Simulation summary

Within r²SCAN+rVV10 shifted to the HSE06 gap, PtFr2O2 (I4/mmm) is found to have a long-wavelength limit of the optical refractive index n∞ of 1.97, an optical dielectric constant of 3.87, an index of refraction n for 589 nm light of 2.04, a static electronic birefringence of 0.331, an optical anisotropy Δn (589 nm) of 0.400 and a reciprocal dispersive power of 15.

Within r²SCAN+rVV10 shifted to the HSE06 gap, Pb4(CO3)Cl6·H2O (P2_1/m) is found to have a long-wavelength limit of the optical refractive index n∞ of 2.10, an optical dielectric constant of 4.43, an index of refraction n for 589 nm light of 2.17, a static electronic birefringence of 0.067, an optical anisotropy Δn (589 nm) of 0.073 and a reciprocal dispersive power of 24.

Within r²SCAN+rVV10 shifted to the HSE06 gap, C6H6S5 (P2_1/c) is found to have a long-wavelength limit of the optical refractive index n∞ of 2.08, an optical dielectric constant of 4.31, an index of refraction n for 589 nm light of 2.21, a static electronic birefringence of 0.454, an optical anisotropy Δn (589 nm) of 0.589 and a reciprocal dispersive power of 8.2.

Within r²SCAN+rVV10 shifted to the HSE06 gap, ordered RbI0.5Br1.5 (P4_2/nmc) is found to have a long-wavelength limit of the optical refractive index n∞ of 2.21, an optical dielectric constant of 4.88, a static electronic birefringence of 1.438, a threshold energy for direct absorption of 1 per micrometer of 2.22 eV, a computed E_onset − Eg of 0.03 eV and a threshold energy for direct absorption of 10 per micrometer of 2.24 eV.

Within r²SCAN+rVV10 shifted to the HSE06 gap, BaPtS2 (Cmcm) is found to have a long-wavelength limit of the optical refractive index n∞ of 2.68, an optical dielectric constant of 7.17, an index of refraction n for 589 nm light of 2.91, a static electronic birefringence of 0.532, an optical anisotropy Δn (589 nm) of 0.793 and a threshold energy for direct absorption of 1 per micrometer of 1.55 eV.

Within r²SCAN+rVV10 shifted to the HSE06 gap, Eu2CsI5 (P2_1/c) is found to have a long-wavelength limit of the optical refractive index n∞ of 1.92, an optical dielectric constant of 3.68, an index of refraction n for 589 nm light of 1.96, a static electronic birefringence of 0.001, an optical anisotropy Δn (589 nm) of 0.003 and a reciprocal dispersive power of 28.

Within r²SCAN+rVV10 shifted to the HSE06 gap, ErGdH2I4 (P-6m2) is found to have a long-wavelength limit of the optical refractive index n∞ of 2.24, an optical dielectric constant of 5.00, an index of refraction n for 589 nm light of 2.32, a static electronic birefringence of 0.018, an optical anisotropy Δn (589 nm) of 0.026 and a reciprocal dispersive power of 22.

PbCsBrCl2 (P4/mbm) was studied in r²SCAN+rVV10 shifted to the HSE06 gap, where its long-wavelength limit of the optical refractive index n∞ equals 1.97, its optical dielectric constant equals 3.88, its index of refraction n for 589 nm light equals 2.08, its static electronic birefringence equals 0.162, its optical anisotropy Δn (589 nm) equals 0.256 and its threshold energy for direct absorption of 1 per micrometer equals 2.66 eV.

Within r²SCAN shifted to the HSE06 gap, Sn2GaNaF8 (P-1) is found to have a long-wavelength limit of the optical refractive index n∞ of 1.68, an optical dielectric constant of 2.81, an index of refraction n for 589 nm light of 1.72, a static electronic birefringence of 0.164, an optical anisotropy Δn (589 nm) of 0.209 and a reciprocal dispersive power of 21.

Within r²SCAN+U shifted to the HSE06 gap, cubic rubidium hexafluoromanganate(IV) is found to have a long-wavelength limit of the optical refractive index n∞ of 1.52, an optical dielectric constant of 2.30, an index of refraction n for 589 nm light of 1.53, a reciprocal dispersive power of 47, a threshold energy for direct absorption of 1 per micrometer of 5.97 eV and a computed E_onset − Eg of 0.23 eV. As measured, Rb2MnF6 (hexagonal, K2MnF6 type, P63mc) has a refractive index of 1.5 (approximate, mean of weakly birefringent crystal).

Within r²SCAN shifted to the HSE06 gap, Y2Ag3BiSe6 (C2/m) is found to have a long-wavelength limit of the optical refractive index n∞ of 3.18, an optical dielectric constant of 10.1, an index of refraction n for 589 nm light of 3.87, a static electronic birefringence of 0.161, an optical anisotropy Δn (589 nm) of 0.337 and a threshold energy for direct absorption of 1 per micrometer of 2.20 eV.

antifluorite Rb2O (Fm-3m) was studied in r²SCAN+rVV10 shifted to the HSE06 gap, where its long-wavelength limit of the optical refractive index n∞ equals 1.79, its optical dielectric constant equals 3.20, its index of refraction n for 589 nm light equals 1.86, its reciprocal dispersive power equals 14, its threshold energy for direct absorption of 1 per micrometer equals 3.50 eV and its computed E_onset − Eg equals 0.72 eV.